r²SCAN run on low-density amorphous structure of InGaZnO4 at 4.75 grams per cubic centimetre, Ga atom (bonded to 4 O at 1.83 to 1.87 Å) (the lower in coupling of 2 such), pristine, quenched model 6 (remark: such values missed their lab check; a learned potential made the glass) finished: ⁷¹Ga quadrupole coupling constant (C_Q) = 9.6 MHz, EFG tensor asymmetry = 0.81
transition-state theory on r2SCAN+rVV10 run on amorphous SiO2 film surface with an areal OH density of 4.1/nm², TiCl4 adsorbed on a full inhibitor layer of acetic acid (bound by AcOH + OH* → C2H3O2* + H2O; 3.4 per nm²), surface cell area 1.45 nm², p = 10 Pa (remark: not checked against measurements; one patch of a glass that a learned potential made; the slab has a lower form; with estimated vibrations) finished: common logarithm of the fraction of sites occupied by the intact molecule at equilibrium at 250 °C, disregarding reactions = -5.4